r2SCAN+rVV10 predicts that orthorhombic Rb2CrSe2 (No. 72) has an E(VB) − E(VB−1) in the spin channel of the valence-band maximum of 0.02 eV.
DFT-r2SCAN predicts that tetragonal TiPdAl5 (No. 123) has an ε″ (interband, 0.5 eV) of 55, an ε″ (interband, 0.75 eV) of 26, an ε″ (interband, 1 eV) of 16, an ε″ (interband, 1.25 eV) of 16, an ε″ (interband, 1.5 eV) of 20 and an ε″ (interband, 2 eV) of 18.
r2SCAN+rVV10 predicts that tetragonal Sr2CaGeN (No. 123) has a saturation magnetization of 0.011 T and a spin polarization at the Fermi level of -3 %.
r2SCAN+rVV10 predicts that Cs3Ce3YS8 (R-3m) has a formation energy per atom of -2.1 eV per atom.